Simulation summary

Compound  Space group  Case  Method  Remark  Result
SrRhCoO₆  P312, trigonal  neutral native Co interstitial, 27-atom cell, chemical potentials of the pure elements  TM  doubtful: it includes the strain energy of another functional's geometry  ΔE_f -4.03 eV
Ba₅Sb₃  P6₃/mcm, hexagonal  neutral Sb vacancy defect, supercell size: 32 atoms, chemical potential limit: Sb-rich  vdW-DF2  doubtful: it includes the strain energy of another functional's geometry  ΔE_f 4.32 eV
MnBiS2Br  C2/m  neutral Mn vacancy (next to 4 Br and 2 S), 30-atom cell  revTPSS  not the ground state  calculated largest E_g near the Fermi energy 0.553 eV; calculated E_gap (HOMO-LUMO) 0.000 eV
ThAsS  P4/nmm, tetragonal  -  r²SCAN  -  V/N 22.6 Å^3/atom